DFT-HSE06 run on LiClO4·3H2O(11-20) slab (P6_3mc, #186), terminated by a half-occupied layer of H, with a half-occupied layer of H and O beneath, from the bulk band edges finished: ionization potential (IP) = 8.49 eV